* rhombohedral Sb₂Te₃ (R3̄m), molybdenum replacing antimony: r²SCAN+rVV10 nearest-neighbor Mo-Te distance (charge state 0) 2.84 Å, Δr(Mo) from the lattice site, q = 0 0.23 Å